{"compound": "Ti₂Al₂Hf₂C₅", "space_group": "#166", "system": "Si replacing C (Si_C) (5-fold site), site fraction 1/15", "method": "DFT (r2SCAN)", "remark": "doubtful: the cells may differ in a second way, such as a distortion that only some of them made, so their differences needn't come from the stated change", "average distance from the dopant site to its 5 nearest neighbors [Å]": 2.509, "change in cell volume per atom [%]": 0.564}
{"compound": "TiMo₄", "space_group": "#166", "system": "(101̄1) face, film thickness 11.0 Å", "method": "rev-vdW-DF2", "remark": "doubtful: it includes the strain energy of another functional's geometry", "surface energy γ [J m-2]": 3.53}
{"compound": "K₂Pd₃Se₄", "space_group": "#69", "system": "(110) face, film thickness 8.2 Å", "method": "HISS", "theoretical band gap [eV]": 0.00}
{"compound": "Sc₃CuZn₃Si₂", "space_group": "#189", "method": "DFT-PBEsol", "B_0 [GPa]": 110}
{"compound": "BaAuNiF₆", "space_group": "#5", "method": "DFT-PBEsol", "net spin moment [μ_B/atom]": 0.11}
{"compound": "ordered InSe₀.₅S₀.₅", "space_group": "#31", "system": "(100) face, film thickness 10.1 Å", "method": "HISS+SOC", "conduction band minimum below the vacuum level [eV]": 4.11}
{"compound": "LaPdAgSn₂", "space_group": "#129", "system": "neutral Sn-site vacancy (V_Sn) (4-fold site), 30-atom host supercell, chemical potentials taken from the elemental phases", "method": "hybrid DFT (HSE06)", "remark": "doubtful: it includes the strain energy of another functional's geometry", "E_form [eV]": 1.93}
{"compound": "HfTiCu", "space_group": "P4/nmm", "method": "r2SCAN+D3(BJ)-ATM", "average DOS within approximately ±0.2 eV of the Fermi level [states/eV per atom]": 0.496}
{"compound": "vanadium(III) fluoride", "space_group": "#221", "method": "MS1", "average DOS within approximately ±0.4 eV of the Fermi level [states/eV per atom]": 0.606, "degree of spin polarisation around E_F [%]": 100, "largest local magnetic moment (spin contribution) [μ_B]": 1.909}
{"compound": "InScAl₂O₆", "space_group": "#8", "method": "DFT (r2SCAN)", "mean separation ⟨d⟩ between scandium and its 6 closest neighbors [Å]": 2.171, "mean separation ⟨d⟩ between aluminum and its 6 closest neighbors [Å]": 1.944}
{"compound": "Co₁₄AuNi₁₂", "space_group": "#139", "method": "optPBE-vdW", "average DOS within approximately ±0.4 eV of the Fermi level [states/eV per atom]": 1.121, "degree of spin polarisation around E_F [%]": -63.96, "largest local magnetic moment (spin contribution) [μ_B]": 1.677}
{"compound": "copper iodide", "system": "neutral I-site vacancy (V_I) in a sheet, I-rich case, periodic cell with 36 atoms", "method": "hybrid DFT (HSE06)", "remark": "doubtful: it includes the strain energy of another functional's geometry", "E_form [eV]": 3.27}
{"compound": "Cd₈S₄SeTe₃", "space_group": "#1", "system": "neutral S-site vacancy (V_S) (site 1 of 4), 32-atom host supercell, chemical potentials taken from the elemental phases", "method": "DFT-PBEsol", "E_form [eV]": 2.71}
{"compound": "PbMn₂I₆", "space_group": "#12", "method": "SevenNet-l3i5+D3(BJ) (machine-learned potential)", "atomic volume [Å³/atom]": 35.8}
{"compound": "ordered Zr₀.₇₅Ti₀.₂₅N", "space_group": "#139", "system": "Hf replacing Zr (Hf_Zr) (site 1 of 2), Hf doping level: 8.33%", "method": "r2SCAN+SOC", "average DOS within approximately ±0.4 eV of the Fermi level [states/eV per atom]": 0.390}
{"compound": "LuPdAu3", "space_group": "Cm", "method": "PET-OMat-S (machine-learned potential)", "atomic volume [Å³/atom]": 18.4}